formula & system & theory & remark & core-level Hf 4f7/2 binding energy (from the vacuum level of the adsorbate-free surface, calibrated to one measured line) [eV] \\
\hline
bare m-HfO$_{2}$(001) surface & surface Hf atom (bonded to 5 O, and to Cl of the adsorbate; 1.2 Å below the adsorbate-free surface's top heavy atom; one of 2 alike) beside reacted AlCl3 (split into AlCl2 (on Hf and O) and Cl (on Hf)), 0.95 nm⁻² coverage & r2SCAN ΔSCF on r2SCAN+rVV10 geometries & its lab check passed, but had no case like this; the surface is metastable, as it has a lower form; its calibration, in a metal, may not carry over; other products may be lower; less sure for a transition metal in a compound & 22.21 \\